We ran r²SCAN on Li8SnSi (P4/m) and found that its enthalpy of formation is -0.30 eV per atom.